When an O atom (bonded to 1 Ga and 2 Zn; 3.94 Å from the defect) at interstitial H (charge -1; as a hydroxyl; nearest metals Zn at 2.5 Å, Ga at 2.7 Å, Ga at 2.8 Å, Zn at 2.8 Å and In at 2.9 Å) in amorphous InGaZnO4 generated with a cooling rate of 3 K/ps is calculated with r²SCAN (remark: not checked against measurements; a learned potential made the glass; metals trap two of the electrons, and in HSE06 such forms are almost never as stable as charge +1; without the cell's charged background, about 0.2 eV higher per unit of positive charge; with the core hole its sign may differ), the initial-state chemical shift of the O 1s binding energy from its mean in the defect-free film is -0.63 eV and the defect-induced initial-state shift in the O 1s binding energy of the same atom is 0.10 eV.